First-principles data

With HSE06-D3(BJ)//r2SCAN+rVV10, we obtain for the reaction Zn (adatom) + Ga (top layer) → Zn (top layer) + Ga (adatom) (an adatom's exchange into the top layer) on clean GaN(10-10) (1.32 nm² cell) (remark: not checked against measurements) an activation energy of 1.27 eV and a ΔE‡_rev of 1.48 eV.

With transition-state theory on optB88-vdW//r2SCAN+rVV10, we obtain for RuO4 adsorbed on a full inhibitor layer of benzotriazole (bound by benzotriazole + NH2* → C6H4N3* + NH3; 3.4 per nm²) on a-Si$_{3}$N$_{4}$ with an areal density of 4.3 per nm² for NH$_{2}$ and 4.3 per nm² for NH (slab cell with a surface area of 1.16 nm²) (remark: not checked against measurements; one patch of a glass that a learned potential made; the slab has a lower form; with estimated vibrations) an Arrhenius desorption activation energy of the intact molecule at 250 °C of 0.67 eV, a log10 of the molecular desorption rate constant in s⁻¹ at 150 °C of 7.4, a log10 of the molecular desorption rate constant in s⁻¹ at 250 °C of 8.9 and a log10 of the molecular desorption rate constant in s⁻¹ at 350 °C of 10.0.

Calculations on an O atom (neighbours Ga at 1.86 Å (which has 4 O), Ga at 1.87 Å (3 O), Zn at 2.10 Å (5 O); 3.18 Å from the defect) at an O vacancy (charge +1; the missing O was bonded to 2 Ga and 1 Zn; nearest metals Ga at 1.7 Å, Zn at 2.6 Å, Zn at 3.1 Å, Ga at 3.2 Å and Zn at 3.5 Å) in amorphous indium gallium zinc oxide with an atomic ratio of In:Ga:Zn = 1:3:6 with LAK on r2SCAN geometries (remark: a learned potential made the glass; this form is never the stable one in HSE06) yield a s-orbital spin population in the atom's PAW sphere of 0.008 electrons and an atomic p spin population (PAW sphere) of 0.047 electrons.

Calculations on substitutional W on the Sc site at the Σ5 (210)[001] symmetric tilt grain boundary in L1₂-ordered Al$_{3}$Sc (1 solute atom per 1.12 nm²) with DFT-r2SCAN (remark: not checked against measurements) yield a Rice-Wang change in work of separation per solute atom, solute at its most stable site on either fracture surface (negative if embrittling) of -0.30 eV, a ΔW$_{sep}$ per unit area with the solute on its preferred fracture surface, at the most stable site of -0.04 J/m² and a solute segregation energy to the free surface of Al$_{3}$Sc, substitutional bulk reference, most favourable site on either fracture surface (negative favours segregation) of -0.74 eV.

With r2SCAN+rVV10, we obtain for an F atom (bonded to 3 Co of the surface; one of 2 alike) of reacted F2 (split into 2 × F (on Co)) on Co(0001) (clean surface) (surface concentration Γ = 1.19 nm⁻²) (remark: other products may be lower) a distance from F to the nearest surface Co atom of 2.00 Å, a longest F–Co bond length to the surface of 2.06 Å and a vertical distance above the highest heavy atom of the adsorbate-free surface of 1.5 Å.

Calculations on O on N's site next to a vacancy of Ga in wurtzite GaN (P63mc) (charge +1, spin 3/2, about Cs symmetry, nucleus: Ga with 4 N at 1.93 to 1.94 Å, 1.93 Å from the atom with the most spin, mean of 2 alike, the higher in isotropic coupling's size of 2 such) with PBEsol on HSE06 geometries (remark: a state with opposed spins is lower; the ground state is unsure; the isotropic part lacks core polarization) yield an A$_{iso}$(⁶⁹Ga) of -31.1 MHz and an axial hyperfine coupling constant b of ⁶⁹Ga (with A∥ = a + 2b) of -0.77 MHz.

With r2SCAN+rVV10, we obtain for a polar Pca2_1 Hf$_{0.5}$Zr$_{0.5}$O$_{2}$(001) slab between the (110) faces of two tungsten electrodes shorted together (8 cation planes thick, ordered alloy, bcc W strained to fit the film, abrupt single-domain model, polarization counted from cubic fluorite, with Y in place of all the outermost cations and 1/2 O removed for each outermost cation at its top interface, at the top electrode) (remark: this method missed its lab check; includes any change in the interface's bonding) a change in electron Schottky barrier height on polarization reversal (P away from minus toward the electrode) of 1.60 eV, a thick-film-scaled ΔΦ$_{B}$ for electrons (P away from electrode − P toward electrode) of 1.81 eV and an effective screening length λ$_{eff}$ of 0.146 Å.

Calculations on the reaction Al(CH3)3* → Al(CH3)2* + CH3* on Rh(111) precovered with 3.0 CH3 per nm² (1.01 nm² cell) with RPBE//rev-vdW-DF2 (remark: the layer rearranges into a higher form than its reference, and a lower one may exist; the search may have missed a lower arrangement of the layer; only an estimate, as no saddle converged; the top lies below the separated reactants or products) yield an E$_{a}$ from the adsorbed reactant of -0.04 eV, an E$_{TS}$ − E(gas-phase reactant) of -0.96 eV and a coverage-induced shift of the transition-state energy from its clean-surface value, both relative to the gas phase of -0.11 eV.

With HSE06 on r2SCAN geometries, we obtain for an O atom (bonded to 1 In, 2 Ga and 1 Zn at 1.91 to 2.23 Å) in amorphous InGaZnO4 (cooled at 3 K/ps) (defect-free, quenched sample 1) (remark: such values missed their lab check; a learned potential made the glass) a nuclear quadrupole coupling constant C_Q of ¹⁷O of -2.95 MHz.

Calculations on one N2 molecule in borophosphosilicate glass (BPSG) with 3 B and 2 P atoms per 14 Si atoms (Si$_{28}$B$_{6}$P$_{4}$O$_{75}$ cell) (at the limiting constriction of one cell, ringed by 7 Si, 1 B, 3 P and 11 O atoms, centre 2.39 Å from the nearest atom of the unperturbed matrix, nearest contact N–O at 2.58 Å, in the transition state) with r2SCAN+rVV10 (remark: the glass is a bond-switching model) yield an ω$_{harm}$ of the guest (highest mode, fixed host) of 2490 cm-1, a 2nd highest harmonic vibrational wavenumber of the guest in the rigid glass of 270 cm-1, an ω$_{harm}$ of the guest (3rd highest mode, fixed host) of 250 cm-1, a harmonic vibrational frequency of the guest's 4th highest mode with the glass atoms frozen of 140 cm-1 and a harmonic vibrational frequency of the guest's 5th highest mode with the glass atoms frozen of 120 cm-1.

With r2SCAN+rVV10, we obtain for the reaction Hf(OtBu)4 → C16H35HfO4* + H* (by C-H scission; Hf(OtBu)4 = tetrakis(tert-butoxo)hafnium) at a full inhibitor layer of ethanol (bound by EtOH → C2H5O* + ½ H2; 4.7 per nm²), less one molecule per cell, on bare Cu(111) slab (slab cell with a surface area of 1.48 nm²) (remark: the inhibitors move aside, over an unknown barrier) a net Bader charge of the reacting C atom at the TS of -0.19 e and a net Bader charge of the reacting H atom at the TS of -0.12 e.

Calculations on the gas-phase reaction [AlBr3]2 → 2 AlBr3 with ωB97M(2)//PBE0-D3(BJ) yield a ΔH_298K of dissociation of 113.7 kJ/mol.

Calculations on the gas-phase reaction WF5(hmds) → WF5 + hmds (hmds: bis(trimethylsilyl)amido) with a collision-limit estimate on ωB97M-V//PBE0-D3(BJ) (remark: not checked against measurements; unsure, as CCSD(T) disagrees) yield an upper limit of log10 k∞ (k∞ in s⁻¹) at 200 °C of -15.0, an upper limit of log10 k∞ (k∞ in s⁻¹) at 300 °C of -8.5 and an upper limit of log10 k∞ (k∞ in s⁻¹) at 400 °C of -4.0.

With DFT-r2SCAN, we obtain for an O atom (bonded to 1 In and 3 Zn; 3.84 Å from the defect) at an O vacancy (charge +2; the missing O was bonded to 1 In and 3 Zn; nearest metals Zn at 2.1 Å, In at 2.2 Å, Zn at 2.3 Å, Zn at 2.4 Å and In at 3.4 Å) in amorphous In-Zn oxide (In:Zn = 1:3) (remark: such values missed their lab check; a learned potential made the glass; includes a lasting rearrangement of the glass) a nuclear quadrupole coupling constant C_Q of ¹⁷O of -2.78 MHz and a η$_{Q}$ of 0.67.

Calculations on the gas-phase dissociative electron attachment e⁻ + HNsBu2 → CH3CH2CH(CH3)NH⁻ + CH3CHCH2CH3 (parent molecule: di-sec-butylamine) with ωB97M-V//ωB97X-D3(BJ) (remark: not checked against measurements) yield a thermochemical threshold E$_{th}$(0 K) of 2.67 eV.

With DFT-r2SCAN, we obtain for an O atom (bonded to 4 Ga; 3.75 Å from the defect) at interstitial H (charge -1; as a hydroxyl; nearest metals Ga at 2.4 Å, Ga at 2.4 Å, Ga at 2.5 Å, Ga at 2.8 Å and Ga at 3.2 Å) in amorphous Ga$_{2}$O$_{3}$ (remark: not checked against measurements; a learned potential made the glass; metals trap two of the electrons, and in HSE06 such forms are almost never as stable as charge +1; includes a lasting rearrangement of the glass; without the cell's charged background, about 0.2 eV higher per unit of positive charge; with the core hole its sign may differ) an O 1s binding energy shift in the initial-state approximation, relative to the O mean in the pristine film of 0.05 eV and an initial-state oxygen 1s core-electron binding energy minus that of the same atom without the defect of -0.14 eV.

Calculations on the vacancy adjacent to interstitial O in elemental silicon-I (charge +1, spin 1/2, about C2v symmetry, nucleus: Si with 4 Si at 2.33 to 2.38 Å, 2.33 Å from the atom with the most spin, mean of 2 alike) with DFT-HSE06 (remark: the isotropic part lacks core polarization) yield an isotropic HFCC of ²⁹Si of 7.66 MHz and a b(²⁹Si) (A∥ = a + 2b) of 0.84 MHz.

Calculations on Sc_Mo at the (112) CTB in molybdenum (Mo) (Im$\bar{3}$m) with DFT-r2SCAN yield a Bader charge of Sc at the site nearest the fault plane of 1.39 e, a distance between scandium and its closest atom, for Sc on the site nearest the fault plane of 2.79 Å, a QTAIM charge of Sc at a site remote from the fault of 1.36 e, a Sc nearest-neighbour distance far from the fault plane of 2.776 Å and a relaxation volume far from the fault of 3.0 Å^3.

With DFT-r2SCAN, we obtain for Re on Si's site in zinc-blende GeSi (F-43m) (remark: the spin is unsure) an unpaired-electron count n$_{unp}$ at a net charge of +1 of 2, an unpaired-electron count n$_{unp}$ at a net charge of 0 of 1, an unpaired-electron count n$_{unp}$ at a net charge of -1 of 0.0, a μ_Re in the PAW sphere at defect charge state q = +1 of 1.74 μB and a μ_Re in the PAW sphere at defect charge state q = 0 of 0.88 μB.

With r2SCAN+rVV10, we obtain for the reaction OH(surface) + HF(g) → F(surface) + H2O(g) on hydroxylated rutile SnO2(110), with 4.7 terminal OH and 4.7 bridging OH per nm², after replacing 7.0 OH per nm² by F (A = 1.29 nm² per surface cell) (remark: not checked against measurements; sensitive to the slab's thickness) an average ΔE of reaction over the coverage range from zero to the present coverage of -0.09 eV and a mean reaction energy between 4.7 nm⁻² and this coverage of 0.19 eV.

With r2SCAN+rVV10//rev-vdW-DF2, we obtain for the reaction Ru(tmm)(CO)3* → Ru(tmm)(CO)2* + CO* on Ru(0001) precovered with 5.0 O per nm² (1.59 nm² cell, tmm: trimethylenemethane) (remark: the same calculation in rev-vdW-DF2 missed its lab check on clean surfaces' barriers) an E$_{a}$ from the adsorbed reactant of 0.14 eV and an E$_{TS}$ − E(gas-phase reactant) of -2.95 eV.

Calculations on the reaction O-[C4H12NSi]* + MoCp2H2 → O-MoH(C5H5)2* + [C4H12NSi]H (MoCp2H2 = bis(cyclopentadienyl)dihydridomolybdenum) at a full inhibitor layer of bis(dimethylamino)dimethylsilane (bound by SiMe2(NMe2)2 + H* → SiC4H12N* + C2H7N; 2.1 per nm²) on amorphous SiO$_{2}$ surface with an OH density of 4.1 nm⁻² (1.45 nm² slab cell, gas phase at 10 Pa) with transition-state theory on rev-vdW-DF2//r2SCAN+rVV10 (remark: not checked against measurements; from a constrained structure, not a true saddle; one patch of a glass that a learned potential made; the slab has a lower form; with estimated vibrations) yield a log10[k(250 °C)/s⁻¹] for the adsorbed precursor state reacting of -24.7.

Calculations on the gas-phase reaction ZnMe2(OMe2) → ZnMe2 + Me2O with CCSD(T)//PBE0-D3(BJ) (remark: not checked against measurements) yield a bond dissociation enthalpy, ΔH_298 of 29.8 kJ/mol.

Calculations on a Br atom (in Br3Si; bonded to Si, and to Al of the surface) of reacted SiBr4 (split into Br3Si (on Al and Ni) and Br (on Al and Ni)) on bare NiAl(110) (coverage 1.08 per nm²) with RPBE ΔSCF on r2SCAN+rVV10 geometries (remark: not checked against measurements; other products may be lower) yield a Br 3d5/2 core-electron binding energy shift (ΔCEBE) relative to Br bound to Si in an isolated SiBr$_{4}$ molecule once the adsorbate-free substrate's work function is added of -2.48 eV.